Simulation summary

DFT-HSE06 run on SrAuCuSi2 (F222) finished: volume = 18.7 Å³/atom